Relaxed structures from a DFT study of a free-standing (011) film of 12 cation layers cut from polar orthorhombic (Pca21) Hf0.5Zr0.5O2; polar axis c, Hf and Zr in alternate planes, bare

They can include metastable forms, forms that only their symmetry keeps from distorting, and reference structures, such as a clean host or a free molecule. Many lattices were held, and may come from another functional. Learned potentials proposed many of the starting structures, and made any amorphous part.

A film (12 Hf, 48 O and 12 Zr atoms), relaxed in r2SCAN+rVV10:
72
Lattice="5.2481 0 0 0.0182 7.1418 0 0 0 35.1" pbc="T T F"
O 2.552 6.655 7.019
O 4.131 3.26 7.732
Hf 3.152 1.306 7.784
Zr 2.711 4.842 7.837
O 4.952 0.53 7.87
O 1.642 3.068 8.022
O 1.304 5.337 9.315
Hf 0.12 3.547 9.4
O 3.929 5.271 9.363
O 3.16 0.916 9.676
Zr 5.255 7.012 9.749
O 0.586 1.72 10.15
O 3.875 3.362 11
Hf 2.716 5.257 11.218
O 1.251 3.755 11.316
Zr 2.334 1.874 11.386
O 4.338 6.465 11.542
O 1.591 6.927 11.57
O 3.692 1.57 12.929
Zr 4.962 3.491 13.003
O 1.093 1.857 13.112
O 3.169 4.657 13.12
Hf 0.044 0.022 13.225
O 0.593 5.182 13.612
O 3.979 6.927 14.748
O 1.359 0.06 14.894
Hf 2.697 1.675 14.864
O 4.407 2.947 14.939
Zr 2.373 5.323 14.963
O 1.752 3.361 15.375
O 3.687 5.117 16.548
Hf 0.035 3.561 16.744
O 1.071 5.389 16.697
Zr 4.996 7.021 16.703
O 3.222 1.145 16.75
O 0.614 1.606 17.135
O 3.957 3.339 18.324
Hf 2.662 5.21 18.448
O 1.318 3.615 18.491
Zr 2.353 1.763 18.566
O 4.36 6.499 18.572
O 1.701 6.921 18.896
O 3.651 1.531 20.148
O 1.038 1.803 20.284
Zr 4.967 3.434 20.254
O 3.207 4.691 20.338
Hf 0.035 7.128 20.341
O 0.606 5.162 20.736
O 3.959 6.909 21.914
O 1.302 0.032 22.08
Hf 2.666 1.62 22.114
O 4.377 2.881 22.156
Zr 2.369 5.326 22.154
O 1.721 3.346 22.505
O 3.708 5.081 23.701
Zr 4.996 7.025 23.804
Hf 0.062 3.53 23.895
O 1.085 5.37 23.894
O 3.208 1.072 23.985
O 0.641 1.574 24.343
O 3.937 3.267 25.408
O 1.238 3.624 25.728
Hf 2.703 5.134 25.65
O 4.404 6.421 25.715
Zr 2.416 1.763 25.963
O 1.76 6.892 26.145
Zr 4.989 3.489 27.298
Hf 0.113 7.086 27.328
O 3.847 1.449 27.362
O 3.191 4.421 27.414
O 1.058 1.791 27.569
O 0.353 5.27 28.081

A film (12 Hf, 48 O and 12 Zr atoms), relaxed in r2SCAN+rVV10:
72
Lattice="5.2481 0 0 0.0182 7.1418 0 0 0 35.1" pbc="T T F"
O 2.72 6.764 7.006
O 3.738 3.034 7.531
Hf 2.364 1.469 7.776
Zr 2.791 4.993 7.934
O 1.379 3.405 8.134
O 0.443 0.996 8.235
O 4.531 5.131 8.913
Hf 4.969 2.965 9.212
O 3.182 1.299 9.535
O 1.923 5.722 9.575
Zr 0.207 6.816 9.85
O 0.342 1.59 10.618
O 3.771 3.541 10.988
O 1.191 3.733 11.221
Zr 2.317 1.946 11.367
O 4.322 6.354 11.501
Hf 2.524 5.234 11.627
O 1.651 7.048 11.691
O 3.76 1.624 12.874
Zr 5.024 3.485 12.893
Hf 0.083 0.113 13.177
O 1.195 1.957 13.205
O 3.346 4.588 13.348
O 0.864 5.224 13.348
O 4.007 6.928 14.692
Hf 2.76 1.739 14.846
O 1.35 0.1 14.886
O 4.523 2.885 14.954
Zr 2.408 5.392 15.053
O 1.838 3.405 15.449
O 3.754 5.148 16.565
O 3.241 1.129 16.735
O 1.105 5.428 16.717
Zr 5.026 7.063 16.681
Hf 0.095 3.562 16.75
O 0.654 1.613 17.199
O 4.016 3.352 18.33
O 1.385 3.639 18.502
Hf 2.736 5.229 18.485
Zr 2.42 1.78 18.579
O 4.438 6.526 18.575
O 1.793 6.936 18.943
O 3.728 1.557 20.159
Hf 0.092 0.005 20.346
O 1.116 1.826 20.297
Zr 5.044 3.45 20.264
O 3.288 4.707 20.357
O 0.682 5.18 20.751
O 4.034 6.929 21.922
O 1.376 0.057 22.094
Hf 2.746 1.642 22.125
O 4.464 2.895 22.169
Zr 2.444 5.353 22.172
O 1.807 3.369 22.52
O 3.791 5.102 23.712
Zr 5.076 7.049 23.812
Hf 0.145 3.55 23.907
O 1.167 5.393 23.908
O 3.289 1.092 23.997
O 0.724 1.595 24.36
O 4.023 3.289 25.42
O 1.324 3.647 25.74
Hf 2.789 5.156 25.664
O 4.492 6.441 25.727
Zr 2.502 1.785 25.979
O 1.85 6.913 26.163
Zr 5.076 3.511 27.31
Hf 0.2 7.107 27.339
O 3.935 1.472 27.374
O 3.278 4.442 27.427
O 1.145 1.813 27.582
O 0.439 5.292 28.094

A film (12 Hf, 48 O and 12 Zr atoms), relaxed in r2SCAN+rVV10:
72
Lattice="5.2481 0 0 0.0182 7.1418 0 0 0 34.7" pbc="T T F"
O 5.032 3.291 7.016
O 5.06 6.914 7.022
O 2.235 3.3 7.08
O 2.25 6.908 7.093
Hf 0.936 1.542 7.428
Zr 0.944 5.089 7.404
Hf 3.623 3.311 8.555
Zr 3.642 6.898 8.552
O 4.753 5.085 8.806
O 4.771 1.549 8.857
O 2.242 1.554 8.967
O 2.231 5.084 8.965
O 3.305 3.342 10.695
O 3.286 6.868 10.702
O 0.748 6.868 10.822
O 0.776 3.337 10.852
Zr 1.772 1.52 11.04
Hf 1.81 5.11 11.042
Hf 4.523 6.879 12.346
Zr 4.535 3.33 12.351
O 0.296 1.514 12.547
O 3.018 1.515 12.644
O 0.361 5.122 12.592
O 3.062 5.122 12.636
O 3.977 3.304 14.412
O 4.014 6.908 14.401
O 1.419 3.286 14.497
O 1.459 6.918 14.534
Hf 2.48 1.534 14.68
Zr 2.439 5.096 14.666
Hf 5.189 3.302 16.065
Zr 5.211 6.903 16.085
O 0.947 5.086 16.206
O 1.034 1.55 16.303
O 3.709 1.539 16.298
O 3.645 5.105 16.308
O 4.524 3.35 18.049
O 4.556 6.867 18.108
O 1.939 3.378 18.177
O 1.981 6.829 18.163
Zr 2.928 1.549 18.274
Hf 3.034 5.083 18.302
O 1.389 1.529 19.781
Zr 0.415 3.302 19.781
Hf 0.508 6.858 19.758
O 4.037 1.638 19.948
O 1.577 5.103 20.026
O 4.241 5.064 19.962
O 4.851 6.987 21.633
O 2.23 7.056 21.69
O 5.099 3.027 21.809
Zr 3.292 5.31 21.806
O 2.484 3.403 21.899
Hf 3.42 1.595 21.985
Hf 0.977 3.519 23.441
O 4.609 5.128 23.387
Zr 0.731 7.012 23.379
O 1.99 5.322 23.546
O 1.776 1.608 23.628
O 4.308 1.158 23.753
O 5.022 3.293 25.091
O 2.316 3.562 25.346
Hf 3.714 5.141 25.339
O 0.162 6.476 25.374
Zr 3.521 1.776 25.675
O 2.764 6.936 25.729
Zr 0.833 3.501 26.935
Hf 1.159 7.091 26.965
O 4.911 1.489 27.074
O 4.276 4.452 27.088
O 2.112 1.784 27.237
O 1.483 5.275 27.684
